We ran GGA-PBEsol on cubic SnSc3B(310) surface (Pm-3m) and found that its WF is 3.38 eV.